DFT-PBEsol run on Co7Ag (No. 225), on the lattice of Co7Cu (remark: without LO-TO splitting) finished: highest optical phonon frequency at Γ = 353 cm^-1
PET-MAD-S 1.6 (machine-learned potential) run on Sr2RuRhSi2 (No. 115) (remark: without LO-TO splitting) finished: highest optical phonon frequency at Γ = 345 cm^-1
PET-OMat-S (machine-learned potential) run on Sc2HfZnN (No. 123) (remark: without LO-TO splitting) finished: highest optical phonon frequency at Γ = 554 cm^-1
DFT (r2SCAN) run on Sc2ZnGeN4 (No. 82), +1.6% biaxial strain in the (110) plane (remark: without LO-TO splitting) finished: highest optical phonon frequency at Γ = 685 cm^-1
hybrid DFT (HSE06) run on ordered Mg0.75Hg0.25Te (No. 215) (remark: without LO-TO splitting) finished: highest optical phonon frequency at Γ = 266 cm^-1
r2SCAN+rVV10 run on beta-lead monoxide (remark: without LO-TO splitting) finished: highest optical phonon frequency at Γ = 443 cm^-1
DFT (r2SCAN) run on TaSi5C6 (No. 156) (remark: without LO-TO splitting) finished: highest optical phonon frequency at Γ = 901 cm^-1
hybrid DFT (HSE06) run on VAg2 (No. 63) (remark: not the ground state; doubtful: the cell isn't fully relaxed; without LO-TO splitting) finished: highest optical phonon frequency at Γ = 199 cm^-1